First-principles data

Within r2SCAN, an O atom (bonded to 2 In and 1 Ga; 3.16 Å from the defect) at an O vacancy holding one H (charge +1; as H on metal; the missing O was bonded to 2 In and 1 Ga; nearest metals In at 2.0 Å, In at 2.2 Å, Ga at 2.9 Å, Ga at 3.1 Å and Zn at 3.2 Å) in low-density amorphous InGaZnO4 (5.53 g/cm³) (remark: such values missed their lab check; a learned potential made the glass) is found to have a quadrupole coupling C_Q of ¹⁷O of 5.66 MHz and a field-gradient asymmetry η of 0.29.